Simulation summary

## alpha-SnO, freestanding sheet, 4L
DFT-LDA results
ionisation energy: 4.53 eV
lab value: SnO (P4/nmm): ionisation energy = 4.65 eV (film, p-type, measured in air, photoelectron spectroscopy in air)

## rhombohedral Sb, (0001) slab, 11.0 Å thin film
PBEsol+SOC results
remark: doubtful: the k-mesh, or the interpolation on it, may be too coarse
work function: 4.41 eV
lab value: Sb (rhombohedral, R-3m): work function = 4.55 eV

## LiMg2Ag3 [P-3m1]
MACE-MPA-0 (machine-learned potential) results
G_H: 17.95 GPa
Young's modulus E in the Hill approximation: 47.85 GPa
highest Γ-point phonon frequency of the simulation cell: 290.6 cm⁻¹
energy relative to the composition-weighted average of MgAg and LiAg in their Pm3̄m forms: -4.383 meV atom⁻¹
Poisson's ratio (Voigt–Reuss–Hill average): 0.333
longitudinal sound speed in the polycrystalline material: 3.497 km s⁻¹

## Ga3AsSb2 [P3m1]
revPBE results
remark: doubtful
D(E) averaged from about 0.4 eV below to about 0.4 eV above E_F: 0.052 states/eV per atom

## Sc₂AlN₃ [I4/mmm, #139], (110) slab, 6.6 Å thin film
rev-vdW-DF2 results
remark: doubtful: it includes the strain energy of another functional's geometry
surface energy σ: 1.31 J m⁻²

## SrCa₃Pb₂Ti₂O₁₂ [P4̄, #81]
DFT (PBEsol) results
remark: doubtful
orientationally averaged effective hole mass (harmonic average): 4.030 m0

## TiTaNbC3 [Imm2], (010) surface, 6.7 Å film
rev-vdW-DF2 results
remark: doubtful: it includes the strain energy of another functional's geometry
surface energy σ: 1.86 J m⁻²

## ferroelectric LiTaO₃ [R3c, #161], neutral Li self-interstitial, 40-site supercell
DFT (PBEsol) results
largest displacement of a host atom: 0.468 angstrom

## TiTaC2 [R-3m], neutral Ti vacancy, 32-atom cell
r2SCAN meta-GGA results
D(E) averaged from about 0.4 eV below to about 0.4 eV above E_F: 0.234 states/eV per atom

## Li3Ga2 [R-3m], neutral Li-on-Ga antisite, 35-atom cell
DFT (PBEsol) results
mean outward displacement of first-shell atoms from the defect site: 0.020 angstrom
largest displacement of a host atom: 0.071 angstrom

## alpha-Si₃N₄, O substituting for N (site 1 of 4), substituted fraction x = 1/16
MACE-MPA-0+D3(BJ) (machine-learned potential) results
substitutional energy: -1.45 eV

## ScInN₂ [Pmmn, #59], (010) slab, 9.0 Å thin film
RPBE results
remark: doubtful: it includes the strain energy of another functional's geometry
surface energy σ: 0.63 J m⁻²